Formula, Symmetry, Functional, Result, expt.
RbTl2HCl4, Fmm2, r2SCAN+rVV10, calculated min. direct gap 3.00 eV; calculated band gap with SOC 2.73 eV, -
gadolinium iron oxide Gd₃FeO₆, Cmc2₁, HSE06, calculated bandgap 4.34 eV, -
calcium indium nitride Ca₃InN₃, P2₁/c, r2SCAN, calculated min. direct gap 1.62 eV, -
C20H30Cl2O2P2Pt, P-1, r2SCAN+rVV10, "m*h,a 4.2 m₀", -
Sc-Zr-Au-Zn compound ScZrAu₂Zn₂, P-3m1, r2SCAN, σ_abs/V for a small spherical nanoparticle in water at λ = 400–700 nm 18 μm²/μm³; σ_abs/V for a small spherical nanoparticle in water at λ = 700–1350 nm 6.3 μm²/μm³, -
RbAuTe, P63/mmc, r2SCAN+rVV10, CIELAB lightness L* 55; colour parameter a* 1; yellowness (b*) -4; chroma in the CIE L*a*b* colour space 4, -
titanium tantalum zinc carbide Ti₂TaZnC, P4/mmm, r2SCAN, ⟨V_Bader⟩(Ti) 11.0 Å^3; ⟨V_Bader⟩(Ta) 17.5 Å^3; ⟨V_Bader⟩(Zn) 20.6 Å^3; ⟨V_Bader⟩(C) 12.8 Å^3, -
NiAsTe, P2₁/c, r2SCAN, "plasma frequency ωp 4.12 eV; Fermi velocity vF (rms) 4.72 ×10⁵ m/s; ρ0 × λ 14.7 ×10⁻¹⁶ Ω m²; ħω_p,min 3.34 eV; largest principal plasma frequency 4.61 eV; resistivity–mean free path product along the best axis 11.9 ×10⁻¹⁶ Ω m²", -
K₂MgSi₃O₈, P1, r2SCAN, energy above the hull (EAH) 0.0 meV/atom; cohesive energy of the solid 5.74 eV per atom; crystal density 2.57 g/cc, K2MgSi3O8 (second phase formed on cooling): density 2.56 g/cm³
Y-Al compound Y₃Al₂, P4/mbm, r2SCAN, unscreened Drude plasma frequency ħω_p 2.35 eV; lowest bare plasma energy over all polarisations 2.16 eV; energy of the lowest plasmon mode 12.86 eV; LSPR quality factor −ε′/ε″ (λ = 633 nm) 0.59; total solar absorptance of an opaque surface 44 %; visible transmittance T_vis at a film thickness of 10 nm 45 %, -
CuNiSbS₃, P2₁2₁2₁, r2SCAN, number of electrons in occupied 5p states per Sb atom 2.5; number of electrons in occupied 3p states per S atom 4.7; VBM-referenced center of mass of the occupied S 3p partial DOS -4.07 eV, -
K2CaEuSb2, P-4m2, r2SCAN+rVV10, enthalpy of formation -0.93 eV per atom, -